DFT results

We ran HSE06 on r²SCAN+rVV10 geometries on wurtzite Al$_{0.67}$Sc$_{0.33}$N alloyed with Ga at 16.7% of the cation sites (fully relaxed, one Al$_{24}$Sc$_{16}$Ga$_{8}$N$_{48}$ SQS, uniform switching through the layered hexagonal (P6_3/mmc) structure) and found that its calculated E$_{gap}$ (at the transition state) is 2.87 eV.
We ran HSE06 on r²SCAN+rVV10 geometries on polar orthorhombic (Pca21) ZrO2 with Al on 6.25% of the cation sites and Ta on 6.25% of the cation sites (stress-free, one quasi-random Zr28Al2Ta2O64 cell, uniform polarization reversal through the tetragonal structure) and found that its calculated E$_{gap}$ (at the transition state) is 5.42 eV.
We ran r2SCAN meta-GGA on GaN in the B4 (wurtzite) structure ((0001)-oriented film, -1% biaxial strain) (remark: the same calculation in HSE06 missed its lab check) and found that its calculated E$_{gap}$ is 2.41 eV.
We ran DFT-LDA on yttrium-doped tetragonal HfO$_{2}$ (P42/nmc), 6.25% of cation sites, with O vacancies on 1.56% (compensating) plus 1.56% (uncompensated) of O sites (zero stress, one Hf$_{30}$Y$_{2}$O$_{62}$ special quasirandom structure (SQS)) (remark: not checked against measurements; the atoms moved further after the cell was relaxed, which leaves some stress) and found that its calculated E$_{gap}$ (counting any defect levels) is 1.28 eV.
When a rhombohedral-stacked WS$_{2}$ bilayer in the AbA BcB configuration (at 1 GPa vertical pressure, sites listed from the bottom up, capitals for anions) is calculated with HSE06 on r²SCAN+rVV10 geometries (remark: not checked against measurements), the calculated E$_{gap}$ is 1.81 eV.
When 4L-MoSe$_{2}$ (AbA BcB CaC AcA) (anion positions in capital letters, lowest atomic plane first) is calculated with HSE06 on r²SCAN+rVV10 geometries (remark: not checked against measurements), the calculated E$_{gap}$ is 1.54 eV.
When polar orthorhombic (Pca21) ZrO2 with Al on 3.12% of the cation sites and F on 1.56% of the anion sites (stress-free, one quasi-random Zr31AlO63F cell) is calculated with DFT-LDA (remark: not checked against measurements), the calculated E$_{gap}$ (counting any defect levels) is 3.92 eV.
We ran r2SCAN meta-GGA on ferroelectric HfO$_{2}$ (space group Pca2_1) with aluminum on 12.5% of the cation sites filling contiguous a-normal cation layers in succession and compensated by vacancies on 3.12% of the oxygen sites (supercell of Hf$_{28}$Al$_{4}$O$_{62}$, σ$_{ij}$ = 0 for all components) (remark: not checked against measurements) and found that its calculated E$_{gap}$ (counting any defect levels) is 4.70 eV.